transition-state theory on HSE06-D3(BJ)//r2SCAN+rVV10 (no better than guessing on published processes) predicts that the initial uptake of Ge2H6 with no inhibitor on pristine p(2×2) Si(100) with tilted dimers versus an amorphous HfO$_{2}$ surface with a coverage of 6.7 OH per nm² (gas-phase precursor at a pressure of 10 Pa) (remark: r2SCAN+rVV10 missed its lab check on sticking probabilities; first steps on ideal surfaces, not a film's selectivity; one patch of a glass that a learned potential made; the limits are for a further step that takes 1 s or no time; this approach missed its lab check on selectivity; uptake on HfO2 is rough) has a lower bound for the base-10 logarithm of the ratio of uptake rates on clean, unterminated Si versus HfO$_{2}$ at 400 °C of 3.5, a lower bound for the base-10 logarithm of the ratio of uptake rates on clean, unterminated Si versus HfO$_{2}$ at 500 °C of 3.4, a lower bound for the base-10 logarithm of the ratio of uptake rates on clean, unterminated Si versus HfO$_{2}$ at 600 °C of 2.5, a high end of the range of log10(rate of uptake on adsorbate-free Si / rate on HfO$_{2}$) at 400 °C of 6.8, a high end of the range of log10(rate of uptake on adsorbate-free Si / rate on HfO$_{2}$) at 500 °C of 6.4 and a high end of the range of log10(rate of uptake on adsorbate-free Si / rate on HfO$_{2}$) at 600 °C of 5.3.